Simulation summary

Compound & Symmetry & System & Functional & Remark & Result \\
\hline
isolated Sb adatom at the A-type step (square microfacet) of Al(111) & - & - & RPBE & not checked against measurements & adsorption energy at the step foot, relative to the free atom (negative = bound) -3.007 eV \\
wurtzite-structure GaN containing 8.33 at.% zinc and 8.33 at.% titanium relative to total cations & - & (0001)-oriented film at 0% biaxial strain, single Ga40Zn4Ti4N48 special quasirandom structure, lowest unconstrained polarization-switching path found for 48 formula units & HSE06 on r2SCAN+rVV10 geometries & - & calculated energy gap (at the transition state) 2.86 eV \\
A-lanthanum sesquioxide & - & iron-on-lanthanum substitution & r2SCAN with HSE06 band edges & this method missed its lab check on levels & no-phonon line energy for hole trapping by the defect in charge state -1 3.33 eV; Franck-Condon shift d_FC for capture of a hole by a center of charge -1 1.53 eV; average vibrational quantum for hole capture by a center of charge -1 36 meV; lower bound on the Huang–Rhys factor S for hole capture in charge state -1 43.0; classical barrier ΔE_b for non-radiative hole capture in the -1 charge state 0.52 eV; luminescence band width at 300 K for capture of a hole by the defect with charge -1 0.71 eV \\
clean TiO2-terminated tetragonal SrTiO3(001) surface after substitution of 2.5 O nm⁻² by 2 Cl each & - & cell area 1.21 nm² & r2SCAN+rVV10 & - & vacuum-level shift ΔE_vac from the unmodified surface, with the slab-interior potential as reference 1.70 eV \\
h-BN & P63/mmc & Be on B's site next to C on N's site, at the measured lattice, charge 0, spin 1, about C2v symmetry, nucleus: C with 2 B at 1.50 Å and 1 Be at 1.76 Å, part of the defect and with the most spin & r2SCAN on HSE06 geometries & the ground state is unsure & spin-up minus spin-down electron count in the atom's Voronoi cell 1.229 electrons \\
cubic diamond (carbon) & - & complex formed by substitutional magnesium and substitutional beryllium, charge +1, spin 1/2, about Cs symmetry, nucleus: C with 3 C at 1.48 to 1.52 Å and 1 Mg at 2.02 Å, with the most spin, mean of 2 alike & r2SCAN on HSE06 geometries & - & spin-up minus spin-down electron count in the atom's Voronoi cell 0.370 electrons \\
O vacancy decorated with NH near the interface of amorphous HfO2 on amorphous In2O3 & - & in the amorphous HfO2, 5.4 Å away from interface 1 & HISS & one site in one model; a metastable level in HSE06; the passivant doesn't stay bonded at the defect; the defect moves or rebonds away from this site; a nearby site is lower; a lower state of another sort isn't counted; includes a wider rearrangement of the stack; the same calculation in HSE06 missed its lab check & E_t − E_v (+2/+1), a-In2O3 2.44 eV \\
rock salt-type ZnS:Mg (33.3% of cations) & - & 0 GPa, Zn32Mg16S48 quasirandom supercell, single configuration & HSE06 on r2SCAN+rVV10 geometries & the same calculation in r2SCAN+rVV10 missed its lab check & total energy difference with respect to the wurtzite phase 408.5 meV per formula unit \\
Si(100)-(2×1), with one Cl on each dimer atom & - & one impact of a neutral 75 eV Ar atom, incident along the normal, aimed at a point 0.1 Å from the middle of the widest gap between the top atoms, on a line that passes 1.90 Å from Si 1.2 Å below the top and 0.15 Å from Si 2.5 Å below the top, slab at 0 K, depths below the host's highest atom, negative above it & r2SCAN molecular dynamics & one trajectory, not a mean & shortest projectile–atom distance in the 523.4 fs snapshot 2.89 Å \\
hafnon (hafnium(IV) silicate) & - & manganese-on-hafnium substitution, total spin moment of 4 μB in the +1 charge state and 3 μB in the 0 charge state & DD-r2SCAN + one-dimensional multiphonon theory with HSE06 coupling & the spin is unsure; the carrier moves to other atoms on the way, and a lower barrier may exist; other routes probably dominate; such values missed their lab check badly, and real capture can be far faster & σ_p (direct multiphonon, 300 K, q = 0) 3.1e-17 cm² \\
wurtzite AlN with Ca on 16.7% of the cation sites and Ti on 16.7% of the cation sites & - & (0001) film at +3% biaxial strain, one quasi-random Al32Ca8Ti8N48 cell, lowest unconstrained path found for polarization reversal in 48 formula units & LDA & not checked against measurements & switching barrier E_b 35.9 meV per formula unit \\
[Mn(C2H3O2)(OH)(H2O)4] in water & - & distorted octahedral, sextet, ligand bound by 1 carboxyl O; ligand, in any protonation state: acetate & B3LYP-D4/C-PCM with no outer waters & - & r(Mn–O_carboxyl) 2.143 Å; Mn–OH bond length 2.043 Å; min. Mn–water bond length 2.255 Å; largest Mn–O_w bond distance 2.445 Å \\
Pd2Si & P-62m & Co migration by the vacancy mechanism, on Pd's site, paired with a vacancy of Pd, rich limits set by the pure elements or spontaneous vacancies, ignoring other compounds & optB86b-vdW on r2SCAN geometries & the same calculation in r2SCAN missed its lab check; a lower path may be missing; diffusion in real samples may be far faster & Pd-rich activation energy for diffusion via equilibrium vacancies 3.16 eV; Si-rich activation energy for diffusion via equilibrium vacancies 2.15 eV \\
amorphous In-Ga mixed oxide with a molar In-to-Ga ratio of 1:5 & - & Ga atom (bonded to 5 O; to 4 O without the defect; 2.48 Å from the defect) at interstitial H (charge -1; as a hydroxyl; nearest metals Ga at 2.4 Å, Ga at 2.5 Å, In at 2.6 Å, Ga at 3.0 Å and Ga at 3.1 Å) & HSE06 on r2SCAN geometries & such values missed their lab check; a learned potential made the glass; metals trap two of the electrons, and in HSE06 such forms are almost never as stable as charge +1 & nuclear quadrupole coupling constant C_Q of ⁷¹Ga -16.7 MHz \\
Al(CH3)2Cl* → Al(CH3)2* + Cl* on Br-precovered, Al-terminated Al3Ti(110) (8.6 Br/nm²) & - & A = 1.4 nm² & r2SCAN+rVV10//rev-vdW-DF2 & the same calculation in rev-vdW-DF2 missed its lab check on clean surfaces' barriers; the surface itself rearranges; the layer rearranges into a lower form than its reference; the layer has a lower arrangement that the search missed; counts from the reactant's rearranged layer; the top may be too high, as its layer is in a higher form than the reactant's; may include a further rebuilding of the surface & forward activation barrier from the adsorbed reactant 1.47 eV \\
ZrSiO4 & I41/amd & vacancy of O next to a vacancy of O, charge -3, spin 1/2, about C1 symmetry & HSE & - & integrated spin density summed over all O sites 0.19 electrons; integrated spin density summed over all Si sites 0.07 electrons; integrated spin density summed over all Zr sites 0.73 electrons \\